With LDA, we obtain for CuAu₂BiIn [P3m1, trigonal] a ΔEf of 0.06 eV per atom.

With r2SCAN, we obtain for inverse Heusler Fe₂CoGe (remark: without LO-TO splitting) a maximum zone-center phonon frequency (no LO-TO splitting) of 271 1/cm.

Calculations on Ir4Sn3Pb5 [P-43m] with PET-MAD-S 1.6 (machine-learned potential) yield a bulk modulus B of 91 GPa.

With TPSSh, we obtain for ordered Cd₀.₂₅Zn₀.₇₅Se₀.₅S₀.₂₅Te₀.₂₅ [Cm, monoclinic] a calculated VBM–CBM gap of 1.60 eV.